Calculated properties

HISS gives Mg2Hf2Pd (I4/mmm) a density of states within about 0.2 eV of the Fermi energy of 0.851 states/eV per atom.
vdW-DF3-opt1 predicts that HfZrMoRh (P4mm, #99) has a density of states within about 0.2 eV of the Fermi energy of 0.847 states/eV per atom and an average vF of 3.320 10⁵ m/s.
HSE06 hybrid DFT predicts that W3IrPt2 (P4/mmm, #123) (fixed Nb3IrPt2 cell) has a density of states within about 0.2 eV of the Fermi energy of 0.441 states/eV per atom.
DFT (PBEsol) predicts that AgZn2Al (Pmmn, #59) has a density of states within about 0.2 eV of the Fermi energy of 0.183 states/eV per atom.
optB88-vdW predicts that TlGe2Sb (I-42d, #122) has a density of states within about 0.2 eV of the Fermi energy of 0.129 states/eV per atom.
DFT (PBEsol) predicts that Ir2Rh2Cu (Cm, #8) has a density of states within about 0.2 eV of the Fermi energy of 0.976 states/eV per atom.
r2SCAN meta-GGA gives Zr2TiVN4 (I4/mmm) (remark: not the ground state; doubtful) a density of states within about 0.2 eV of the Fermi energy of 0.251 states/eV per atom, a spin polarization around the Fermi energy of -23.09 % and a largest atomic spin magnetic moment of 2.073 μB.
DFT (PBEsol) predicts that MoW3 (Immm) has a density of states within about 0.2 eV of the Fermi energy of 0.490 states/eV per atom and an average vF of 7.330 10⁵ m/s.
AM05 gives NbVN2 (Pmc2_1, #26) a density of states within about 0.2 eV of the Fermi energy of 0.170 states/eV per atom.
DFT-LDA gives ErCu4Zn (F-43m, #216) a density of states within about 0.2 eV of the Fermi energy of 3.108 states/eV per atom, a spin polarization around the Fermi energy of -84.26 % and a largest atomic spin magnetic moment of 2.499 μB.
MS2 gives In2Se (P-3m1, #164) a density of states within about 0.2 eV of the Fermi energy of 0.308 states/eV per atom and an average vF of 8.517 10⁵ m/s.
MS-B86bl gives Au3AgZn4 (R-3m, #166) (sheared by +3.38% between the [0001] and [11-20] axes) a density of states within about 0.2 eV of the Fermi energy of 0.234 states/eV per atom.
r2SCAN meta-GGA gives LaRhSi (P4/nmm, #129) a density of states within about 0.2 eV of the Fermi energy of 0.267 states/eV per atom.
DFT-LDA gives TaIn (P2_13, #198) a density of states within about 0.2 eV of the Fermi energy of 0.890 states/eV per atom.
r2SCAN+D3(BJ) predicts that V3S2 (I4/mmm) (at 6 GPa) has a density of states within about 0.2 eV of the Fermi energy of 0.609 states/eV per atom.
HSE06 hybrid DFT predicts that AgZr4InC2 (P-6m2, #187) has a density of states within about 0.2 eV of the Fermi energy of 0.490 states/eV per atom.